According to r²SCAN, Ti5Mn4Co [P4/mmm] has a μ_0M of 0.20 T and a Fermi-level spin polarization of -74 %.
Experimentally, Mn11Ge8 (Pnma) has a saturation moment per atom of 0.029 μB (Mn11Cr8 type, ferromagnetic state above 150 K). At the r²SCAN level, Mn11Ge8 [Pnma] shows a μ_0M of 1.42 T and a Fermi-level spin polarization of -11 %.
According to r2SCAN+rVV10, PaPuBr6 [C2/m, no. 12] has a μ_0M of 0.28 T and a Fermi-level spin polarization of 100 %.
At the r²SCAN level, V3RuIr6 [P2_1/m, no. 11] shows a μ_0M of 0.11 T and a Fermi-level spin polarization of 27 %.
According to r²SCAN, PdRhVS4 [Imma, no. 74] has a μ_0M of 0.15 T and a Fermi-level spin polarization of -4 %.
According to r²SCAN, Na2Ce2CrS6 [C2/m, no. 12] has a μ_0M of 0.18 T and a Fermi-level spin polarization of 100 %.
According to r²SCAN, Pd14Te [P-1, no. 2] has a μ_0M of 0.16 T and a Fermi-level spin polarization of -57 %.
At the r²SCAN level, V2Co3Pt4 [C2/m] shows a μ_0M of 0.40 T and a Fermi-level spin polarization of -40 %.
At the r²SCAN level, CaNi4Zn [F-43m, no. 216] shows a μ_0M of 0.22 T and a Fermi-level spin polarization of -75 %.
According to r2SCAN+U+rVV10, Cu3Mg(OH)6Cl2 [P-3m1, no. 164] has a μ_0M of 0.18 T.
At the r2SCAN+U level, SrSnVF6 [P-31c] shows a μ_0M of 0.24 T.
According to r²SCAN, Zr2Cu3Al [P63/mmc] has a μ_0M of 0.29 T and a Fermi-level spin polarization of 26 %.
At the r2SCAN+rVV10 level, RbZnRuCl6 [P312, no. 149] shows a μ_0M of 0.047 T.
At the r²SCAN level, V2Te3 [P-1, no. 2] shows a μ_0M of 0.37 T and a Fermi-level spin polarization of 71 %.
According to r²SCAN, NaZnF4 [P2_1/c, no. 14] has a μ_0M of 0.15 T.
At the r2SCAN+U level, Lu2Co(SO4)2(TeO3)2 [P-1, no. 2] shows a μ_0M of 0.12 T.
According to r²SCAN, Co2RhIrSe8 [P2/m, no. 10] has a μ_0M of 0.19 T and a Fermi-level spin polarization of 13 %.
At the r2SCAN+rVV10 level, Rb2La2PaS6 [C2/m, no. 12] shows a μ_0M of 0.033 T.
According to r2SCAN+rVV10, Na2Ca3PaSe6 [C2/m, no. 12] has a μ_0M of 0.038 T.
At the r²SCAN level, BaCa2 [C2/m, no. 12] shows a μ_0M of 0.007 T and a Fermi-level spin polarization of -7 %.
According to r2SCAN+rVV10, PuO2(O2)·4H2O [C2/c, no. 15] has a μ_0M of 0.15 T.
According to r²SCAN, Mn3CoIr12 [P4/mmm, no. 123] has a μ_0M of 0.004 T and a Fermi-level spin polarization of -11 %.
According to r²SCAN, CeRhC2 [P43] has a μ_0M of 0.20 T and a Fermi-level spin polarization of 74 %.
At the r²SCAN level, CoRu4Ir4 [I4/mmm] shows a μ_0M of 0.097 T and a Fermi-level spin polarization of -8 %.